Computed values

Crystal  Symmetry  System  Method  Remark  ω_max(Γ) [cm⁻¹]
Cs2ZnF5  P4/mmm  ε_biax = -1% in the (001) plane  PBEsol  without LO-TO splitting  460
Cs2YbCl4  I4/mmm  ε_biax = -0.75% in the (001) plane  r²SCAN  without LO-TO splitting  259
CdSbP  C2  -  MACE-MPA-0 (machine-learned potential)  without LO-TO splitting  352
Fe2Co  I4/mmm  16 GPa  MEAM (force field)  without LO-TO splitting  323
Cd5HgSe4Te2  P3m1  +3% uniaxial strain along [11-20]  r²SCAN  without LO-TO splitting  190
SrAlAgSn2  I-4m2  -  PBEsol  without LO-TO splitting  234
Bi2STeI2  P3m1  -  HSE06+D3  without LO-TO splitting  229
RhPt5  C2/m  uniaxial strain ε = +3.6% along [100]  r²SCAN  without LO-TO splitting  201
TaCu2Al  P4/mmm  -  SG4  without LO-TO splitting  352
SrSiNb2O8  C2/m  -  HSE06  without LO-TO splitting  976
MgCd2HgTe4  Amm2  -  PBEsol  without LO-TO splitting  250
PbZnSeTe  P3m1  at the lattice parameters of CdZnSeTe  r²SCAN  without LO-TO splitting  246